Computed values

| Crystal | Space group | Method | Result |
|---|---|---|---|
| Al15 C8 Ta1 | P3m1, #156 | r²SCANh | D_calc 3.58 g cm⁻³; energy above the lowest-energy combination of other phases 241 meV atom⁻¹ |
| andalusite-type Al2GeO5 | - | DFT-r2SCAN | D_calc 3.79 g cm⁻³; energy above the lowest-energy combination of other phases 22 meV atom⁻¹; crystal binding energy relative to isolated atoms 5.90 eV atom⁻¹ |
| Ag16 Al8 Ga7 In1 S32 | I-4, #82 | r²SCANh | D_calc 4.30 g cm⁻³; energy above the lowest-energy combination of other phases 2 meV atom⁻¹ |
| Co1 Fe3 Nb2 | P6_3/mmc, #194 | DFT-r2SCAN | D_calc 8.40 g cm⁻³; energy above the lowest-energy combination of other phases 52 meV atom⁻¹; crystal binding energy relative to isolated atoms 5.31 eV atom⁻¹; electronic DOS g(EF) 1.12 per eV per atom |